Compound & System & Theory & Remark & CBM depth below vacuum [eV] \\
\hline
SnS2 & sheet & r2SCAN & - & 5.15 \\
TeMoO6 & sheet & PBEsol+SOC & doubtful & 7.99 \\
CaZnBr4 & two-dimensional structure & HSEsol & - & 3.52 \\
W2Mo2Se3STe4 & sheet, +0.5% biaxial strain in its plane & HSE06@PBE & doubtful & 3.96 \\
GeS & sheet & PBEsol & - & 3.47 \\
BiSbSe3 & sheet & r2SCAN+SOC & doubtful & 5.10 \\
AsSbSeTe2 & two-dimensional structure, biaxial strain ε_∥ = +3% & PBE & - & 4.74 \\
TeI & two-dimensional structure & HSE06@PBE & - & 4.32 \\